Computed values

optPBE-vdW run on ordered Ta0.5Nb0.5Co2Al3 [I4/mmm] finished: N(E) within ~0.4 eV of E_F = 0.541 states/eV per atom
HSE06 run on TaAl2 [Cmcm] finished: calculated bandgap energy = 0.00 eV
PET-MAD-S 1.6 (machine-learned potential) run on CuGe2As3 [Cc] (remark: without LO-TO splitting) finished: ω_max(Γ) = 267 cm^-1
r2SCAN+rVV10 run on Al4NP2Bi [Pmm2] finished: N(E) within ~0.2 eV of E_F = 0.247 states/eV per atom
PBEsol run on ordered Ir3Si0.5Ge0.5 [I-42m] finished: polycrystalline longitudinal sound velocity = 5.107 km/s, speed of sound (shear waves, polycrystal) = 2.592 km/s, Debye temperature from elastic constants = 360.1 K
optB88-vdW run on TlCdRhCl6 [P312] (remark: without LO-TO splitting) finished: ω_max(Γ) = 306 cm^-1
PET-OMat-S+D3(BJ) (machine-learned potential) run on ScSi2NbO8 [I-4] finished: lowest q = 0 optical phonon frequency ν_opt (minus sign if imaginary) = 213.2 cm^-1, isotropic average of the lattice thermal conductivity tensor at 300 K = 11.37 W/mK, lattice thermal conductivity κ_⊥ (normal to c) at 300 K = 13.45 W/mK, κ_L,c(300 K) = 7.199 W/mK, lattice thermal conductivity (κ_xx + κ_yy + κ_zz)/3 at 300 K with one isotope per element = 11.39 W/mK
LAK run on ordered K0.5Na0.5SnBr3 [R3] (remark: doubtful: it includes the strain energy of another functional's geometry) finished: E_form = -1.40 eV atom⁻¹
r2SCAN run on In2Se [P-3m1], at the lattice parameters of In2Te finished: mean nearest-neighbor separation = 3.033 Å, mean distance d_avg of the 6 nearest atoms from the Se site = 3.033 Å
SG4 run on ordered Cs1.5Rb0.5NaAs [P3m1] (remark: doubtful: the gap is so narrow that the bands may be inverted) finished: direction-averaged hole mass m_h (harmonic mean) = 2.318 m_0
PBEsol run on BeNa2SnS4 [I-4] finished: calculated bandgap energy = 2.29 eV
PBEsol+D3 run on K2RbBiF6 [R3], +2% isotropic strain within the (11-20) plane finished: calculated bandgap energy = 4.81 eV